Computed values

| formula | space group | system | theory | remark | highest phonon wavenumber at q = 0 (without LO–TO splitting) [cm⁻¹] |
|---|---|---|---|---|---|
| TiSi | Cmmm | -0.8% uniaxial strain along [001] | GGA-PBEsol | without LO-TO splitting | 371 |
| D03 Ni3Sb | - | - | GGA-PBE | without LO-TO splitting | 220 |
| Cd3ZnS3Se | No. 160 | - | Stillinger-Weber (force field) | without LO-TO splitting | 411 |
| ReTe2 | - | 2D form | AM05 | without LO-TO splitting | 218 |
| Sc4InN5 | I4/m | - | MACE-MPA-0 (machine-learned potential) | without LO-TO splitting | 533 |
| GaBN2 | No. 115 | - | GGA-PBEsol | without LO-TO splitting | 935 |
| In2NAs | R3m | -3% biaxial strain in the (0001) plane | DFT-LDA | without LO-TO splitting | 487 |
| Ga5N4As | No. 160 | - | PET-OMat-S (machine-learned potential) | without LO-TO splitting | 645 |
| L10 AuCu | - | biaxial ε_∥ = +1%, (001) plane | r2SCAN meta-GGA | without LO-TO splitting | 191 |
| LiGaO2 | No. 194 | - | GGA-PBE | without LO-TO splitting | 921 |
| TiCu | No. 187 | - | EAM (force field) | doubtful: it relaxed to a cell whose proportions differ from the given one's by over 8%; without LO-TO splitting | 282 |
| Co3Pt3Fe2 | No. 160 | - | MACE-MPA-0 (machine-learned potential) | without LO-TO splitting | 220 |